DFT results

| Compound | Space group | Case | Functional | Rhodium Bader net charge at a total defect charge of +3 [e] | Rhodium Bader net charge at a total defect charge of +2 [e] | Rhodium Bader net charge at a total defect charge of +1 [e] | Rhodium Bader net charge at a total defect charge of 0 [e] | Rhodium Bader net charge at a total defect charge of -1 [e] |
|---|---|---|---|---|---|---|---|---|
| MgO | Fm-3m, No. 225 | rhodium on the magnesium site (Rh<sub>Mg</sub>) | r2SCAN | 1.74 | 1.54 | 1.22 | 0.85 | 0.41 |